We ran r2SCAN+rVV10 on GaNi3Te2 (P63/mmc) and found that its spin polarisation of the current, negative for the minority spin is 0.0 %, its root-mean-square Fermi velocity is 4.29 10⁵ m/s, its lowest plasma frequency of any direction is 1.62 eV, its resistivity times mean free path is 14.4 10⁻¹⁶ Ω m², its resistivity times mean free path, along the best axis is 10.2 10⁻¹⁶ Ω m² and its resistivity times mean free path, along the worst axis is 77.1 10⁻¹⁶ Ω m². We ran r2SCAN+rVV10 on ReTe2W (Pm) and found that its spin polarisation of the current, negative for the minority spin is 0.0 %, its root-mean-square Fermi velocity is 2.51 10⁵ m/s, its lowest plasma frequency of any direction is 0.48 eV, its resistivity times mean free path is 52.1 10⁻¹⁶ Ω m², its resistivity times mean free path, along the best axis is 22.9 10⁻¹⁶ Ω m² and its resistivity times mean free path, along the worst axis is 249.1 10⁻¹⁶ Ω m². We ran DFT-r2SCAN on CrB-type GeY and found that its spin polarisation of the current, negative for the minority spin is 0.0 %. When PPdSr (P-6m2) is calculated with DFT-PBEsol, the spin polarisation of the current, negative for the minority spin is 0.0 % and the ratio of the middle to the lowest plasma frequency is 8.9.